First-principles data

La$_5$GaSe$_4$ (I4/m, #87) / PBEsol / density of states within about 0.4 eV of the Fermi level 0.502 states/eV per atom
TiTa$_2$ (I4/mmm, #139) / r2SCAN / density of states within about 0.4 eV of the Fermi level 1.556 states/eV per atom
TiNb$_5$Co$_3$Ni$_3$ (Imm2, #44) / WC / density of states within about 0.4 eV of the Fermi level 1.032 states/eV per atom
Fe$_3$Co$_3$Ga$_2$ (Pmmm, #47), Pt$_{Fe}$ center (next to 4 Fe and 4 Ga), 16.7% Pt-doped / HSE12 / density of states within about 0.4 eV of the Fermi level 0.211 states/eV per atom / spin polarisation near the Fermi level 10.62 % / net spin moment of the cell 25.08 μB / largest spin moment on one atom 3.389 μB
CaFeO$_3$ (Pnma, #62), neutral H$_{i}$ center, cell size N$_{atoms}$ = 40 / PBEsol / density of states within about 0.4 eV of the Fermi level 0.370 states/eV per atom / spin polarisation near the Fermi level -34.48 % / net spin moment of the cell 25 μB / largest spin moment on one atom 2.565 μB
NbNi$_2$ (P6$_3$/mmc, #194) / LDA / density of states within about 0.4 eV of the Fermi level 1.357 states/eV per atom
YNi$_4$In (F-43m, #216), neutral Vac$_{In}$ center, cell size N$_{atoms}$ = 24 / HISS / density of states within about 0.4 eV of the Fermi level 0.476 states/eV per atom
Ti$_2$Ir$_2$NiCuGa$_2$ (P-4m2, #115), neutral Ti$_{Cu}$ center, cell size N$_{atoms}$ = 32 / r2SCAN / density of states within about 0.4 eV of the Fermi level 0.696 states/eV per atom
MnPd$_7$ (Fm-3m, #225), Cu$_{Pd}$ center (next to 12 Pd), sublattice concentration 1/28 / PBEsol (remark: not the ground state) / density of states within about 0.4 eV of the Fermi level 1.206 states/eV per atom / spin polarisation near the Fermi level 0.10 % / largest spin moment on one atom 4.089 μB
Fe$_{13}$Ge$_3$ (Pm-3m, #221), Cr$_{Fe}$ center (site 4 of 4), 7.69% Cr-doped / r2SCAN (remark: doubtful) / density of states within about 0.4 eV of the Fermi level 0.659 states/eV per atom / spin polarisation near the Fermi level -32.04 % / net spin moment of the cell 25.38 μB / largest spin moment on one atom 2.747 μB
Sr$_3$Au$_3$Al$_2$ (P2$_1$/m, #11), Cu$_{Au}$ center (8-fold site), sublattice concentration 1/12 / PBEsol / density of states within about 0.4 eV of the Fermi level 0.596 states/eV per atom
AuGeP$_2$ (I-42d, #122), neutral Ge$_{P}$ center, cell size N$_{atoms}$ = 32 / MS0 / density of states within about 0.4 eV of the Fermi level 0.380 states/eV per atom